DFT results

## low-density amorphous structure of InGaZnO4 at 5.53 grams per cubic centimetre, 24 In atoms, defect-free, melt-quenched sample 8
r2SCAN with semicore states results
remark: such values missed their lab check, which had only other elements; a learned potential made the glass
overall mean magnitude of the ¹¹⁵In NMR quadrupolar coupling C_Q: 227 MHz
mean abs(C_Q) of ¹¹⁵In (13 sites, In–O CN = 5): 252 MHz
mean abs(C_Q) of ¹¹⁵In (10 sites, In–O CN = 6): 200 MHz